According to a learned potential (on structures that it relaxed and DFT didn't), Li5ON in R-3m (ion: Li, by: vacancy, directions: 1) has a ML-potential V_Li hopping barrier E<sub>mig</sub> for the easiest percolating pathway of 0.06 eV.